Computed values

Within r2SCAN+rVV10, Hf(NEtMe)4 adsorbed on Si(111), with one Cl on each top Si atom (coverage 0.65 per nm², intact) (remark: the gap nearly closes, so it's sensitive to the cell and method) is found to have an E_def(surface) of 0.01 eV, an adsorbate distortion energy of 0.06 eV, a ΔE_int of the deformed adsorbate and slab of -0.72 eV and a dispersion component of the adsorption energy from the nonlocal correlation functional of -0.55 eV.
clean monoclinic HfO2(-111) substrate after SF4 adsorption (coverage 0.76 per nm², intact) was studied in r2SCAN+rVV10 (remark: at best metastable, as a reacted form is lower in r2SCAN+rVV10), where its E_def(surface) equals 0.31 eV, its adsorbate distortion energy equals 0.56 eV, its ΔE_int of the deformed adsorbate and slab equals -1.86 eV, its dispersion component of the adsorption energy from the nonlocal correlation functional equals -0.32 eV, its zero-point vibrational energy difference upon adsorption equals 0.02 eV and its highest adsorbate harmonic frequency equals 807 cm^-1.
Within r2SCAN+rVV10, W(CO)6/rutile SnO2(110), hydroxylated (terminal OH: 4.7 nm⁻², bridging OH: 4.7 nm⁻²) (coverage 0.78 per nm², intact) is found to have an E_def(surface) of 0.02 eV, an adsorbate distortion energy of 0.01 eV, a ΔE_int of the deformed adsorbate and slab of -0.49 eV and a dispersion component of the adsorption energy from the nonlocal correlation functional of -0.35 eV.
Within r2SCAN+rVV10, CoCp(CO)2 adsorbed on bare Ta(110) (coverage 0.81 per nm², intact) is found to have an E_def(surface) of 0.27 eV, an adsorbate distortion energy of 6.91 eV, a ΔE_int of the deformed adsorbate and slab of -13.98 eV and a dispersion component of the adsorption energy from the nonlocal correlation functional of -0.87 eV.
SiMe3(NMe2) adsorbed on bare tetragonal SrTiO3(001), SrO-ended (coverage 0.83 per nm², intact) was studied in r2SCAN+rVV10 (remark: the real surface's reconstruction is left out), where its E_def(surface) equals 0.02 eV, its adsorbate distortion energy equals 0.13 eV, its ΔE_int of the deformed adsorbate and slab equals -1.20 eV and its dispersion component of the adsorption energy from the nonlocal correlation functional equals -0.48 eV.
Within r2SCAN+rVV10, InMe3 adsorbed on α-cristobalite SiO2(101) with 4.9 NH2 per nm² (coverage 0.61 per nm², intact) (remark: the surface is metastable, as it has a lower form) is found to have an E_def(surface) of 0.26 eV, an adsorbate distortion energy of 0.12 eV, a ΔE_int of the deformed adsorbate and slab of -1.53 eV and a dispersion component of the adsorption energy from the nonlocal correlation functional of -0.30 eV.
Within r2SCAN+rVV10, SiH(NMe2)3 adsorbed on fluorinated rutile TiO2(110), with 5.2 terminal F and 5.2 bridging F per nm² (coverage 0.87 per nm², intact) (remark: the gap nearly closes, so it's sensitive to the cell and method; the surface is metastable, as it has a lower form; at best metastable, as a reacted form is lower in r2SCAN+rVV10) is found to have an E_def(surface) of 0.29 eV, an adsorbate distortion energy of 0.13 eV, a ΔE_int of the deformed adsorbate and slab of -1.63 eV and a dispersion component of the adsorption energy from the nonlocal correlation functional of -0.50 eV.
Within r2SCAN+rVV10, the BCl3/NiO(100) adsorption system with a bare substrate (coverage 0.73 per nm², intact) (remark: no Hubbard U) is found to have an E_def(surface) of 0.77 eV, an adsorbate distortion energy of 2.01 eV, a ΔE_int of the deformed adsorbate and slab of -5.17 eV, a dispersion component of the adsorption energy from the nonlocal correlation functional of -0.44 eV, a zero-point vibrational energy difference upon adsorption of 0.03 eV and a highest adsorbate harmonic frequency of 965 cm^-1.
aniline adsorbed on graphite(0001) (coverage 0.77 per nm², intact) was studied in r2SCAN+rVV10, where its E_def(surface) equals 0.01 eV, its adsorbate distortion energy equals 0.00 eV, its ΔE_int of the deformed adsorbate and slab equals -0.62 eV and its dispersion component of the adsorption energy from the nonlocal correlation functional equals -0.42 eV.
Within r2SCAN+rVV10, OH adsorbed on the bare a-Al2O3 surface (a = amorphous) (coverage 0.90 per nm², intact) (remark: one small patch, and a learned potential made the glass; a bond of the surface opens) is found to have an E_def(surface) of 4.23 eV, an adsorbate distortion energy of 0.01 eV, a ΔE_int of the deformed adsorbate and slab of -6.50 eV, a dispersion component of the adsorption energy from the nonlocal correlation functional of -0.09 eV, a zero-point vibrational energy difference upon adsorption of 0.16 eV and a highest adsorbate harmonic frequency of 3871 cm^-1.
Si2Cl6 adsorbed on bare Ni(111) (coverage 1.20 per nm², intact) was studied in r2SCAN+rVV10 (remark: at best metastable, as a reacted form is lower in r2SCAN+rVV10), where its E_def(surface) equals 0.01 eV, its adsorbate distortion energy equals 0.08 eV, its ΔE_int of the deformed adsorbate and slab equals -0.83 eV and its dispersion component of the adsorption energy from the nonlocal correlation functional equals -0.65 eV.
Within r2SCAN+rVV10, BCl3 adsorbate on bixbyite In2O3(111) bearing 10.1 F per nm² from fluorination (coverage 0.56 per nm², intact) (remark: one of several forms of this termination; a bond of the surface opens) is found to have an E_def(surface) of 1.25 eV, an adsorbate distortion energy of 1.73 eV, a ΔE_int of the deformed adsorbate and slab of -4.67 eV, a dispersion component of the adsorption energy from the nonlocal correlation functional of -0.35 eV, a zero-point vibrational energy difference upon adsorption of 0.04 eV and a highest adsorbate harmonic frequency of 939 cm^-1.
GaMe3 adsorbed on β-Si3N4(0001) with 6.0 Si-H and 6.0 NH per nm² (coverage 0.67 per nm², intact) was studied in r2SCAN+rVV10, where its E_def(surface) equals 0.12 eV, its adsorbate distortion energy equals 0.23 eV, its ΔE_int of the deformed adsorbate and slab equals -1.09 eV and its dispersion component of the adsorption energy from the nonlocal correlation functional equals -0.35 eV.
Within r2SCAN+rVV10, SiH2(NEt2)2 adsorbed on bare InP(110) (coverage 0.51 per nm², intact) is found to have an E_def(surface) of 0.26 eV, an adsorbate distortion energy of 0.35 eV, a ΔE_int of the deformed adsorbate and slab of -1.84 eV and a dispersion component of the adsorption energy from the nonlocal correlation functional of -0.62 eV.
adsorbed PH3 on an unsupported MoSe2 monolayer (coverage 0.66 per nm², intact) was studied in r2SCAN+rVV10, where its E_def(surface) equals 0.00 eV, its adsorbate distortion energy equals 0.00 eV, its ΔE_int of the deformed adsorbate and slab equals -0.18 eV, its dispersion component of the adsorption energy from the nonlocal correlation functional equals -0.12 eV, its zero-point vibrational energy difference upon adsorption equals 0.02 eV and its highest adsorbate harmonic frequency equals 2401 cm^-1.
Hf(NEtMe)4 adsorbed on bare wurtzite ZnO(10-10) (coverage 0.54 per nm², intact) was studied in r2SCAN+rVV10, where its E_def(surface) equals 1.17 eV, its adsorbate distortion energy equals 3.16 eV, its ΔE_int of the deformed adsorbate and slab equals -8.20 eV and its dispersion component of the adsorption energy from the nonlocal correlation functional equals -1.13 eV.
Within r2SCAN+rVV10, SiMe3(NMe2) adsorbed on fluorinated MgO(111), with 13.1 bridging F per nm² (coverage 1.09 per nm², intact) is found to have an E_def(surface) of 0.00 eV, an adsorbate distortion energy of 0.01 eV, a ΔE_int of the deformed adsorbate and slab of -0.44 eV and a dispersion component of the adsorption energy from the nonlocal correlation functional of -0.35 eV.
EtOH adsorbed on bare zinc-blende ZnS(110) (coverage 0.82 per nm², intact) was studied in r2SCAN+rVV10, where its E_def(surface) equals 0.18 eV, its adsorbate distortion energy equals 0.03 eV, its ΔE_int of the deformed adsorbate and slab equals -1.30 eV and its dispersion component of the adsorption energy from the nonlocal correlation functional equals -0.21 eV.
Within r2SCAN+rVV10, ruthenocene adsorbed on clean TiC(100) (coverage 0.82 per nm², intact) is found to have an E_def(surface) of 0.01 eV, an adsorbate distortion energy of 0.00 eV, a ΔE_int of the deformed adsorbate and slab of -0.67 eV and a dispersion component of the adsorption energy from the nonlocal correlation functional of -0.45 eV.
Within r2SCAN+rVV10, acetylacetone (enol) adsorbed on Cu(100), with half a layer of Cl in fourfold hollows (c(2×2)) (coverage 0.99 per nm², intact) is found to have an E_def(surface) of 0.00 eV, an adsorbate distortion energy of 0.00 eV, a ΔE_int of the deformed adsorbate and slab of -0.44 eV and a dispersion component of the adsorption energy from the nonlocal correlation functional of -0.33 eV.
Within r2SCAN+rVV10, SiMe2(NMe2)2 adsorbed on θ-TaN(0001), with a full layer of NH in the places of the next N (coverage 1.12 per nm², intact) (remark: an idealized termination) is found to have an E_def(surface) of 0.03 eV, an adsorbate distortion energy of 0.07 eV, a ΔE_int of the deformed adsorbate and slab of -0.74 eV and a dispersion component of the adsorption energy from the nonlocal correlation functional of -0.57 eV.
AlN(10-10) with one OH on each top Al and one H on each top N, with adsorbed MoO2Cl2 (coverage 1.08 per nm², intact) was studied in r2SCAN+rVV10 (remark: the surface is metastable, as it has a lower form), where its E_def(surface) equals 0.63 eV, its adsorbate distortion energy equals 1.14 eV, its ΔE_int of the deformed adsorbate and slab equals -3.37 eV, its dispersion component of the adsorption energy from the nonlocal correlation functional equals -0.44 eV, its zero-point vibrational energy difference upon adsorption equals 0.02 eV and its highest adsorbate harmonic frequency equals 1021 cm^-1.
CH4 on the clean rutile GeO2(110) surface (coverage 0.93 per nm², intact) was studied in r2SCAN+rVV10, where its E_def(surface) equals 0.01 eV, its adsorbate distortion energy equals 0.02 eV, its ΔE_int of the deformed adsorbate and slab equals -0.33 eV, its dispersion component of the adsorption energy from the nonlocal correlation functional equals -0.15 eV, its zero-point vibrational energy difference upon adsorption equals 0.04 eV and its highest adsorbate harmonic frequency equals 3143 cm^-1.
Within r2SCAN+rVV10, ruthenocene (RuCp2) on the adsorbate-free Nb(110) surface (coverage 0.81 per nm², intact) (remark: partly dissociated, with a bond stretched by over 18%) is found to have an E_def(surface) of 0.67 eV, an adsorbate distortion energy of 7.67 eV, a ΔE_int of the deformed adsorbate and slab of -11.68 eV and a dispersion component of the adsorption energy from the nonlocal correlation functional of -0.96 eV.
HfCp(NMe2)3 adsorbed on hydroxylated monoclinic ZrO2(-111), with 4.5 bridging OH per nm² (coverage 0.75 per nm², intact) was studied in r2SCAN+rVV10 (remark: partly dissociated, with a bond stretched by over 18%; at best metastable, as a reacted form is lower in r2SCAN+rVV10; a bond of the surface opens), where its E_def(surface) equals 1.22 eV, its adsorbate distortion energy equals 3.79 eV, its ΔE_int of the deformed adsorbate and slab equals -6.79 eV and its dispersion component of the adsorption energy from the nonlocal correlation functional equals -1.06 eV.
Within r2SCAN+rVV10, GaN(10-10) with one NH2 on each top Ga and one H on each top N, with adsorbed SiH2Cl2 (coverage 1.01 per nm², intact) is found to have an E_def(surface) of 1.44 eV, an adsorbate distortion energy of 2.86 eV, a ΔE_int of the deformed adsorbate and slab of -5.54 eV, a dispersion component of the adsorption energy from the nonlocal correlation functional of -0.41 eV, a zero-point vibrational energy difference upon adsorption of 0.08 eV and a highest adsorbate harmonic frequency of 2284 cm^-1.
AlEt3 adsorbed on a free monolayer of WS2 (coverage 0.72 per nm², intact) was studied in r2SCAN+rVV10, where its E_def(surface) equals 0.00 eV, its adsorbate distortion energy equals 0.06 eV, its ΔE_int of the deformed adsorbate and slab equals -0.80 eV and its dispersion component of the adsorption energy from the nonlocal correlation functional equals -0.52 eV.
RuCp2 adsorbed on Ge(100)-(2×1), with one SH and one H on each dimer, and every SH on the same side of the row (coverage 0.78 per nm², intact) was studied in r2SCAN+rVV10, where its E_def(surface) equals 0.01 eV, its adsorbate distortion energy equals 0.02 eV, its ΔE_int of the deformed adsorbate and slab equals -0.74 eV and its dispersion component of the adsorption energy from the nonlocal correlation functional equals -0.49 eV.
Within r2SCAN+rVV10, MgCp2 adsorbed on bare In0.5Ga0.5As(110) (coverage 0.69 per nm², intact) (remark: partly dissociated, with a bond stretched by over 18%; the alloy is an ordered stand-in) is found to have an E_def(surface) of 0.61 eV, an adsorbate distortion energy of 1.71 eV, a ΔE_int of the deformed adsorbate and slab of -3.32 eV and a dispersion component of the adsorption energy from the nonlocal correlation functional of -0.55 eV.
Within r2SCAN+rVV10, AsH3 on hydroxylated bixbyite Y2O3(111) with 3.1 bridging OH per nm² (coverage 0.52 per nm², intact) is found to have an E_def(surface) of 0.01 eV, an adsorbate distortion energy of 0.00 eV, a ΔE_int of the deformed adsorbate and slab of -0.47 eV, a dispersion component of the adsorption energy from the nonlocal correlation functional of -0.21 eV, a zero-point vibrational energy difference upon adsorption of 0.04 eV and a highest adsorbate harmonic frequency of 2191 cm^-1.
the SiH2Cl2/GaSb(110) adsorption system with a bare substrate (coverage 0.63 per nm², intact) was studied in r2SCAN+rVV10 (remark: at best metastable, as a reacted form is lower in r2SCAN+rVV10), where its E_def(surface) equals 0.02 eV, its adsorbate distortion energy equals 0.01 eV, its ΔE_int of the deformed adsorbate and slab equals -0.49 eV, its dispersion component of the adsorption energy from the nonlocal correlation functional equals -0.26 eV, its zero-point vibrational energy difference upon adsorption equals 0.01 eV and its highest adsorbate harmonic frequency equals 2296 cm^-1.